Task: estimate the r2SCAN+rVV10 result for the reaction [C6H6N]* + GaMe3 → Me* + [C6H6N]GaMe2 (GaMe3 = trimethylgallium) at a full inhibitor layer of aniline (bound by aniline → C6H6N* + ½ H2; 4.5 per nm²), less one molecule per cell, on bare TiN(100) (1.78 nm² cell).
Answer: Bader atomic charge of the Ti atom taking part in the reaction, at the transition state 1.96 e, Bader atomic charge of the N atom taking part in the reaction, at the transition state -1.28 e, Bader atomic charge of the Ga atom taking part in the reaction, at the transition state 1.45 e and Bader atomic charge of the C atom taking part in the reaction, at the transition state -0.54 e

Q: What does r2SCAN+rVV10 give for the reaction Hf(MeCp)2Me2 → C14H19Hf* + H* (by C-H scission; Hf(MeCp)2Me2 = dimethylbis(methylcyclopentadienyl)hafnium) on bare TiSi$_{2}$(001) in the C54 phase (1.57 nm² cell) (remark: the slab has a lower form)?
A: The Bader atomic charge of the Ti atom taking part in the reaction, at the transition state is 1.39 e, the Bader atomic charge of the Si atom taking part in the reaction, at the transition state is -0.33 e, the Bader atomic charge of the C atom taking part in the reaction, at the transition state is -0.43 e and the Bader atomic charge of the H atom taking part in the reaction, at the transition state is -0.26 e.